Ta3 on θ-TaN(0001) terminated by a full NH layer in place of the next N, minimum-energy geometry found, adsorbate–surface reaction allowed
functional: r²SCAN+rVV10
remark: this method missed its lab check; it reacts with the surface, and a lower structure may well be missing; the program warned about an electronic state; the slab's magnetism may be an artefact; an idealized termination
island binding energy per atom with respect to well-separated adatoms (> 0 if bound): -0.29 eV
energy per atom above the bulk-metal reference: -0.15 eV
energy released per atom on forming the adsorbed cluster from free gas-phase atoms (positive if exothermic): 8.45 eV

Bi_4 cluster on the clean α-Al2O3(0001) surface, lowest-energy structure found, unreacted with the surface
functional: r²SCAN+rVV10
remark: this method missed its lab check
island binding energy per atom with respect to well-separated adatoms (> 0 if bound): 1.39 eV
ΔE for detaching one adatom to infinite separation on the surface: 1.89 eV
energy released per atom on forming the adsorbed cluster from free gas-phase atoms (positive if exothermic): 2.28 eV
binding energy relative to separate adsorbed clusters of 2 and 2 atoms (positive if bound): 1.84 eV

Ru_3 on clean TiC(100), lowest-energy structure found, unreacted with the surface
functional: PBEsol
remark: the same calculation in r2SCAN+rVV10 missed its lab check; rests on an intact structure that is metastable against reacting with the surface
island binding energy per atom with respect to well-separated adatoms (> 0 if bound): 0.55 eV
ΔE for detaching one adatom to infinite separation on the surface: 0.49 eV
energy per atom above the bulk-metal reference: 1.95 eV
energy released per atom on forming the adsorbed cluster from free gas-phase atoms (positive if exothermic): 5.81 eV

Cu_6 cluster on α-cristobalite SiO2(101) (4.9 NH2/nm²), lowest-energy structure found, unreacted with the surface
functional: PBEsol
remark: the same calculation in r2SCAN+rVV10 missed its lab check; may include a change of the surface itself; the surface is metastable, as it has a lower form
island binding energy per atom with respect to well-separated adatoms (> 0 if bound): 1.44 eV
ΔE for detaching one adatom to infinite separation on the surface: 2.02 eV
energy per atom above the bulk-metal reference: 1.58 eV
energy released per atom on forming the adsorbed cluster from free gas-phase atoms (positive if exothermic): 2.50 eV
binding energy relative to separate adsorbed clusters of 4 and 2 atoms (positive if bound): 1.67 eV
binding energy relative to separate adsorbed clusters of 3 and 3 atoms (positive if bound): 2.34 eV

supported Fe_6 cluster on a single layer of WSe2, lowest-energy structure found, unreacted with the surface
functional: HSE06+D3(BJ)//r²SCAN+rVV10
remark: the same calculation in r2SCAN+rVV10 missed its lab check; a much lower form may have been missed
island binding energy per atom with respect to well-separated adatoms (> 0 if bound): 1.38 eV
energy released per atom on forming the adsorbed cluster from free gas-phase atoms (positive if exothermic): 1.87 eV

Ru2 cluster on H-terminated Si(111) (one H per top Si atom), minimum-energy geometry found, adsorbate–surface reaction allowed
functional: rev-vdW-DF2
remark: the same calculation in r2SCAN+rVV10 missed its lab check; it reacts with the surface, and a lower structure may well be missing
island binding energy per atom with respect to well-separated adatoms (> 0 if bound): 0.56 eV
energy per atom above the bulk-metal reference: 2.02 eV
energy released per atom on forming the adsorbed cluster from free gas-phase atoms (positive if exothermic): 5.14 eV

a 4-atom Pt cluster on bare AlN(10-10), lowest form found, unreacted with the surface
functional: PBEsol
remark: the same calculation in r2SCAN+rVV10 missed its lab check; a larger cell may hold a lower, longer shape
island binding energy per atom with respect to well-separated adatoms (> 0 if bound): 0.78 eV
ΔE for detaching one adatom to infinite separation on the surface: 1.41 eV
energy per atom above the bulk-metal reference: 1.17 eV
binding energy relative to separate adsorbed clusters of 2 and 2 atoms (positive if bound): 2.02 eV

a 6-atom Cu cluster on bare Ge(100), with buckled dimers (p(2×2)), lowest form found, unreacted with the surface
functional: HSE06+D3(BJ)//r²SCAN+rVV10
remark: the same calculation in r2SCAN+rVV10 missed its lab check; an atom lies within the surface; includes the cost of raising sunken adatoms to the surface
island binding energy per atom with respect to well-separated adatoms (> 0 if bound): 0.39 eV

Ru_6 on clean ZrN(100), lowest-energy structure found, unreacted with the surface
functional: PBEsol
remark: the same calculation in r2SCAN+rVV10 missed its lab check
island binding energy per atom with respect to well-separated adatoms (> 0 if bound): 0.79 eV
ΔE for detaching one adatom to infinite separation on the surface: 0.64 eV
energy per atom above the bulk-metal reference: 1.61 eV
energy released per atom on forming the adsorbed cluster from free gas-phase atoms (positive if exothermic): 6.15 eV
binding energy relative to separate adsorbed clusters of 4 and 2 atoms (positive if bound): 1.86 eV
binding energy relative to separate adsorbed clusters of 3 and 3 atoms (positive if bound): 1.46 eV

Ti6 adsorbed on single-layer 1T-HfS2, lowest-energy structure found, unreacted with the surface
functional: HSE06+D3(BJ)//r²SCAN+rVV10
remark: the same calculation in r2SCAN+rVV10 missed its lab check; the program warned about an electronic state; its magnetic state differs between methods
island binding energy per atom with respect to well-separated adatoms (> 0 if bound): -0.15 eV
energy released per atom on forming the adsorbed cluster from free gas-phase atoms (positive if exothermic): 3.84 eV
binding energy relative to separate adsorbed clusters of 4 and 2 atoms (positive if bound): 0.28 eV

nickel cluster containing 3 atoms, supported on tungsten(110), lowest-energy structure found, unreacted with the surface
functional: r²SCAN+rVV10
remark: this method missed its lab check
island binding energy per atom with respect to well-separated adatoms (> 0 if bound): 0.19 eV
ΔE for detaching one adatom to infinite separation on the surface: 0.33 eV
energy per atom above the bulk-metal reference: -0.07 eV
energy released per atom on forming the adsorbed cluster from free gas-phase atoms (positive if exothermic): 4.92 eV

4-atom Au cluster on Ru(0001), with a full layer of H in fcc hollows, lowest-energy structure found, unreacted with the surface
functional: RPBE
remark: the same calculation in r2SCAN+rVV10 missed its lab check; rests on an intact structure that is metastable against reacting with the surface
island binding energy per atom with respect to well-separated adatoms (> 0 if bound): 0.57 eV
ΔE for detaching one adatom to infinite separation on the surface: 0.61 eV
binding energy relative to separate adsorbed clusters of 2 and 2 atoms (positive if bound): 1.00 eV